Calculated properties

Within ωB97M-V//r2SCAN+rVV10, the reaction O-H* + MoO2Cl2 → O-MoOCl2(OH)* at a full inhibitor layer of ethanol (bound by EtOH + OH* → C2H5O* + H2O; 4.7 per nm²), less one molecule per cell, on a-Ta2O5 with a surface OH coverage of 4.7 per nm² (surface cell area 1.27 nm²) (remark: not checked against measurements; one patch of a glass that a learned potential made; the slab has a lower form) is found to have an E_TS relative to the separated reactants of -0.37 eV, an E_TS − E_IS, with the adsorbed state as initial state (IS) of 0.79 eV, a ΔE_TS, inhibited minus uninhibited surface, each at its best site of 0.98 eV and an energy of the adsorbed products relative to the separated reactants of -0.59 eV.
Within r2SCAN+rVV10, a surface Co atom (bonded to 9 Co, and to Ru of the adsorbate; 0.1 Å below the adsorbate-free surface's top heavy atom) beside the adsorbed product of the step Ru(dmbd)(CO)3 → Ru(dmbd)(CO)2* + CO* (dmbd = 2,3-dimethylbutadiene) on bare Co(0001) (coverage 1.19 per nm²) (remark: the product may have lower forms) is found to have a minimum Co–Co bond length of 2.34 Å, an upper end of the Co–Co bond-length range of 2.64 Å and a d(Co–Ru_ads) of 2.46 Å.
Within r2SCAN+rVV10, MoOCl4 adsorbed on a full inhibitor layer of (dimethylamino)trimethylsilane (bound by SiMe3(NMe2) + H* → SiC3H9* + C2H7N; 2.8 per nm²) on a-SiO2 with a surface OH coverage of 4.1 per nm² (surface cell area 1.45 nm²) (remark: not checked against measurements; one patch of a glass that a learned potential made; the slab has a lower form) is found to have a molecular adsorption energy, E(surface + molecule) − E(surface) − E(molecule) of -0.50 eV.
a van der Waals stack of 4 WS2 monolayers arranged as AbA/BcB/AbA/BcB (anion positions in capital letters, lowest atomic plane first) was studied in HSE06-D3(BJ) on r2SCAN+rVV10 geometries (remark: not checked against measurements), where its change in electrostatic potential from the bottom vacuum to the top vacuum equals -47.3 mV and its perpendicular 2D polarization P_⊥ (positive from bottom to top) equals -0.419 pC/m.
Ta (space group Im-3m) (strained along the (100) plane normal, no lateral cell relaxation) was studied in RPBE (remark: the structure may change to another form before the highest stress; past the first instability in r2SCAN), where its tensile stress (true) at 33% extension equals 30.6 GPa, its tensile stress (true) at 36% extension equals 30.7 GPa, its tensile stress (true) at 39% extension equals 31.1 GPa, its tensile stress (true) at 42% extension equals 31.5 GPa, its tensile stress (true) at 45% extension equals 31.9 GPa and its tensile stress (true) at 48% extension equals 32.2 GPa.
MgCp2 adsorbed on bare Mo(110) (0.89 intact molecules per nm²) was studied in rev-vdW-DF2 (remark: the same calculation in r2SCAN+rVV10 missed its lab check; partly dissociated, with a bond stretched by over 18%), where its E_ads (negative for stable adsorption) equals -2.62 eV.
Within BEEF-vdW on rescaled rev-vdW-DF2 geometries, substitutional Pt at a top-layer Si site of the Si-terminated Mo3Si(110) surface (remark: the same calculation in rev-vdW-DF2 missed its lab check on pure metals) is found to have a Pt_Si defect formation energy with chemical potentials from solid Pt and solid Si of 1.02 eV and a solute segregation energy (zero at the corresponding site 3.2 Å deep, negative where this site is more stable) of 0.12 eV.
An In atom (neighbours O at 2.06, 2.12, 2.13 and 2.19 Å; H at 1.86 Å; nearest metal In at 3.16 Å; 1.86 Å from the defect) at interstitial H (charge -1; as H on metal; nearest metals In at 1.9 Å, In at 2.2 Å, Ga at 2.6 Å, Ga at 2.6 Å and Zn at 2.8 Å) in InGaZnO4 in the amorphous state was studied in r²SCAN (remark: not checked against measurements; a learned potential made the glass; usually not the lowest form at this charge; without the cell's charged background, about 0.2 eV higher per unit of positive charge; with the core hole its sign may differ), where its ΔE_B(In 1s, initial state) with respect to the pristine-film In average equals -0.12 eV and its initial-state In 1s core-level shift (CLS) from the same atom's binding energy in the pristine structure equals -0.21 eV.